DFT results

optB86b-vdW on r²SCAN geometries gives migration of the In interstitial in molybdenum disilicide (I4/mmm, No. 139) (remark: not checked against measurements; a lower, disordered structure isn't counted) an activation energy for migration within the (001) plane of 1.84 eV and an upper bound on the migration barrier for three-dimensional diffusion of 3.38 eV.